Compound; Space group; Functional; Result; experiment
CdI2-type germanium disulphide; -; HSE06; calculated energy gap 1.46 eV; GeS2 (amorphous): optical gap 3.07 eV (298 K, Tauc gap)
Y2WOs3Si4; C222; r2SCAN; magnetic moment 0.00 μ_B/atom; -
Ba3Bi4O12; Im-3m; HSE06 with spin-orbit coupling; spin–orbit lowering of the HSE06 gap E_g 0.00 eV; -
Rb3Ta3W13S32; P-6; r²SCAN+rVV10; cell volume per atom 24.0 Å^3/atom; -